Ge2Re3Sn (P6/mmm, No. 191) (lattice parameters set to Mn3SnGe2 values) was studied in r²SCAN, where its D(E) averaged from about 0.2 eV below to about 0.2 eV above E_F equals 0.673 states/eV per atom.